Simulation summary

Formula & Symmetry & Case & Theory & Computed bandgap [eV] \\
\hline
Pd5Cu2Sb & I4/mmm & (100) surface, 4.0 Å film & hybrid DFT (HSE06) & 0.00 \\
Co$_{3}$Ni$_{3}$W$_{2}$ & R32, rhombohedral & - & DFT (r2SCAN) & 0.00 \\